Calculated properties

1. hexagonal GaN, antimony on the nitrogen site (Sb_N), charge +1, spin 1/2, about C1 symmetry, nucleus: Ga with 3 N at 1.93 Å and 1 Sb at 2.40 Å, 2.4 Å from the atom with the most spin: HSE (remark: the isotropic part lacks core polarization) isotropic ⁶⁹Ga hyperfine coupling a -43.2 MHz, axial ⁶⁹Ga hyperfine coupling b (A∥ = a + 2b) -2.17 MHz